Calculated properties

When Pt on Si's site near the interface of pseudomorphic Si0.75Ge0.25 on Si(001) (2.1 Å into the Si<sub>0.75</sub>Ge<sub>0.25</sub> from interface 1, site bonded to 4 Si) is calculated with HSE06 (remark: one site in one model; one charge is only metastable), the transition level above valence band of Si (+1/0) is 0.25 eV, the transition level below conduction band of Si (+1/0) is 0.87 eV, the transition level above valence band of Si0.75Ge0.25 (-1/-2) is 0.96 eV, the transition level below conduction band of Si0.75Ge0.25 (-1/-2) is -0.05 eV, the transition level above valence band of Si (-1/-2) is 1.22 eV and the transition level below conduction band of Si (-1/-2) is -0.10 eV.
We ran G0W0@ωB97X-D3(BJ)//ωB97X-D3(BJ) on gaseous NiCpH (name: (cyclopentadienyl)hydridonickel) (remark: not checked against measurements) and found that its binding energy of occupied level 7 (counted from the highest, with levels of like energy grouped) is 10.1 eV, its binding energy of occupied level 8 (counted from the highest, with levels of like energy grouped) is 10.9 eV, its binding energy of occupied level 9 (counted from the highest, with levels of like energy grouped) is 11.3 eV, its binding energy of occupied level 10 (counted from the highest, with levels of like energy grouped) is 11.9 eV, its binding energy of occupied level 11 (counted from the highest, with levels of like energy grouped) is 12.8 eV and its binding energy of occupied level 12 (counted from the highest, with levels of like energy grouped) is 13.0 eV.
We ran RPBE on the Cu(111)/Si-terminated 3C-SiC(111) coincidence interface containing F (1 solute per 0.72 nm², 13:9 surface unit cell match, twist angle 13.9°, SiC strain -1.4% and -1.4%) (remark: the same calculation in r2SCAN missed its lab check; an idealized interface, with no sites tried inside the SiC; the conductor would break within itself first; includes a transfer of charge that parted faces wouldn't have) and found that its Rice-Wang change in the work of separation per solute atom (negative if embrittling) (solute on the SiC fracture surface) is -2.55 eV.
We ran r2SCAN on Sn solute at the Σ11 (113)/[1-10] symmetrical tilt grain boundary of bcc Mo (solute coverage of one atom per 0.99 nm²) (remark: not checked against measurements) and found that its free-surface segregation energy from a substitutional site in bulk Mo (negative if bound) (solute left where the cleavage finds it) is -2.45 eV.